First-principles data

According to GGA-PBEsol, TaBiCa2O6 in I4/m has an electron effective mass of 0.66 m_e. At the AM05 level, a 2D sheet of Sc2Sb2S3Te2Se shows an electron effective mass of 0.61 m_e. According to GGA-PBEsol, Li4PbSe2I2 in P4/mmm has an electron effective mass of 0.25 m_e. At the LAK level, ZrHf2GeO8 in C222 (remark: doubtful) shows an electron effective mass of 1.30 m_e. At the PBE+D3 level, CaMgGe in F-43m shows an electron effective mass of 0.38 m_e. At the AM05 level, SrHfSe3 in P4mm (remark: doubtful: the gap is so narrow that the bands may be inverted) shows an electron effective mass of 0.21 m_e. At the PBE+D3(BJ) level, Br2Cl3F3 in Cm (+1.5% equibiaxial strain in (001)) (remark: doubtful) shows an electron effective mass of 1.64 m_e. At the revTPSS level, TiSiO4 in P321 shows an electron effective mass of 2.34 m_e. According to LDA, SbSI in Pnma (+3% shear strain between [010] and [100]) (remark: doubtful: differences from other cells or methods may come from unequal k-meshes, smearings or other settings) has an electron effective mass of 0.29 m_e. At the LDA level, SnSi4C5 in Imm2 (+0.5% equibiaxial strain in (001)) (remark: doubtful) shows an electron effective mass of 0.30 m_e. At the WC level, CaCs2H2Cl2 in P4/mmm shows an electron effective mass of 1.07 m_e. According to LDA, NbTaNa2O6 in R-3 (remark: doubtful) has an electron effective mass of 0.46 m_e. According to LDA, Al2LuLaO6 in P4/mmm has an electron effective mass of 0.49 m_e. According to WC, RbCsSCl6 in P42/mmc has an electron effective mass of 0.59 m_e. At the GGA-PBE level, ScLi3F2Cl4 in I4/mmm (remark: doubtful) shows an electron effective mass of 2.72 m_e. According to GGA-PBE, YLaH2O4 in Pm has an electron effective mass of 0.54 m_e.